formula; case; method; remark; result
GaN(0001) with 75% of the surface Ga atoms terminated by NH2 and 25% by NH3, after adsorption of 3.8 HCl/nm²; 1.05 nm² cell; r2SCAN+rVV10; "a rebuilt layer, which a real surface needn't reach; from a provisional projection; the polar slab has an unscreened field"; "average Ga-N back-bond ICOHP before surface modification (bonds that stay intact, surface Ga that receives 1 added Cl) -5.98 eV; ⟨ICOHP⟩ of intact Ga–N backbonds, after modification, surface Ga with 1 added Cl -5.87 eV"
initially bare ZrN (100) (1.2 nm⁻² N → O); 0.84 nm² cell; r2SCAN+rVV10; from a provisional projection; "average Zr-N back-bond ICOHP before surface modification (bonds that stay intact, surface Zr that receives 1 added O) -3.59 eV; ⟨ICOHP⟩ of intact Zr–N backbonds, after modification, surface Zr with 1 added O -3.84 eV"
AlN(0001), with OH on three in four of the top Al atoms and H2O on the rest, after adsorbing 4.0 HCl per nm²; 1.00 nm² cell; r2SCAN+rVV10; "a rebuilt layer, which a real surface needn't reach; from a provisional projection; the polar slab has an unscreened field; the starting surface has a lower form"; "average Al-N back-bond ICOHP before surface modification (bonds that stay intact, surface Al that receives 1 added Cl) -5.58 eV; ⟨ICOHP⟩ of intact Al–N backbonds, after modification, surface Al with 1 added Cl -5.70 eV"
a-Si3N4 with F and NH (rearranged) plus 3.4 adsorbed HF per nm²; 1.16 nm² cell; r2SCAN+rVV10; "a rebuilt layer, which a real surface needn't reach; from a provisional projection; one patch of a glass that a learned potential made"; "average Si-N back-bond ICOHP before surface modification (bonds that stay intact, surface Si that receives 1 added F) -8.01 eV; ⟨ICOHP⟩ of intact Si–N backbonds, after modification, surface Si with 1 added F -8.38 eV"